Computed values

## Mn2Te3O9 (space group P63/m, no. 176)
PBE+U results
average volume per atom: 17 Å³/atom

## HfSiC2 (space group R3m, no. 160)
vdW-DF-cx results
enthalpy of formation: -0.1 eV per atom

## Cd3Zn3S4Se2 (space group P3m1)
PET-MAD-S 1.6 (machine-learned potential) results
enthalpy of formation: -0.9 eV per atom

## GaAlN2 (space group Cm, no. 8)
HSE06 results
computed Eg (direct): 4.409 eV

## Ga2B2N3As (space group Pmm2), at 1 GPa
LDA results
computed Eg: 0.8 eV

## GeSi3O8 (space group P321), P321 order with 12% unlike pairs
rigid-ion Morse (force field) results
average volume per atom: 18 Å³/atom

## In4Sb2STe8 (space group C2/m)
r2SCAN+rVV10 results
density: 6.238 g/cm³
avg. NN distance rNN: 2.860 Å
lattice parameter along the a axis: 20.59 Å
b-axis length: 4.203 Å
lattice parameter c: 14.06 Å
conventional unit cell angle β: 129.8 °

## MgSc2C2 (space group P-6m2, no. 187), -1% (0001) biaxial strain
GGA-PBE results
average volume per atom: 15 Å³/atom